Within r²SCAN, Li1 Nb1 O6 Te1 in R3, No. 146 is found to have a bulk modulus B of 121 GPa.
Within GGA-PBEsol, Ba6 Cs1 O18 Ru4 Ti1 in P-3m1, No. 164 (remark: the magnetic order is undecided) is found to have a maximum magnetic moment on an individual atom of 0.94 μB, a spontaneous magnetization of 0.00 T and an absolute value of the spin polarization at E_F of 0.00 %.
the Au1 Pt1 Se4(001) surface in P2/m, No. 10 was studied in r²SCAN+D4, where its WF equals 5.3 eV.
Cs1 Si4 Ta16 Te16 in P422, No. 89 was studied in r²SCAN+rVV10, where its computed bandgap energy equals 0.0 eV.
I1 S1 Sb1 in P-3m1, No. 164 was studied in r²SCAN+D4, where its bulk modulus B equals 23 GPa.
Within r²SCAN, MgAl2SiP4 in Pc is found to have a magnetic moment of 0.0 μB/atom.
Within HSE, layered LiCoO2 is found to have a computed bandgap energy of 4.2 eV.
Within r²SCAN, C3 Cr2 Hf2 in C2/m, No. 12 is found to have a ΔE_f of -0.6 eV atom⁻¹.
Within the study of a defect in HSE06 (with r²SCAN's lattice and size correction), an interstitial hydrogen atom in wurtzite BeTe is found to have a donor level below the CBM (HSE06) of 2.22 eV, a defect acceptor ionization energy E_A − E_V calculated with HSE06 of 0.70 eV, a deepest defect transition level measured from the nearer of the VBM and CBM (HSE06) of 0.70 eV and a HSE06 defect formation energy of interstitial hydrogen in the +1 charge state (Fermi level at the VBM, H2 gas reservoir) of 1.66 eV.
As3 In1 O9 in P63/m, No. 176 was studied in r²SCAN, where its density equals 3.57 g/cm3 and its E_coh equals 4.16 eV atom⁻¹.
B31 Ge1 P32 in P-43m, No. 215 was studied in r²SCAN+rVV10, where its ΔE_f equals -0.4 eV atom⁻¹.
Within r²SCAN, Cd1 H2 O4 Pt1 in C2/m, No. 12 is found to have a magnetic moment of 0.0 μB/atom.
O1 V2 Zr2 in Fd-3m, No. 227 was studied in GGA-PBEsol, where its ΔE_f equals -1.1 eV atom⁻¹.
In experiments on SnSe2 (P-3m1), the formation enthalpy is -125 kJ/mol (298 K). 1T-SnSe2 was studied in r²SCAN+rVV10, where its ΔE_f equals -0.4 eV atom⁻¹.
Ag1 F1 H1 P1 S1 in P21/c, No. 14 was studied in r²SCAN, where its density equals 3.66 g/cm3, its ΔE vs. competing phases equals 58 meV atom⁻¹ and its E_coh equals 3.25 eV atom⁻¹.
the O6 W1 Y2(102) surface in P2/c, No. 13 was studied in r²SCAN, where its surface energy γ equals 1.2 J/m².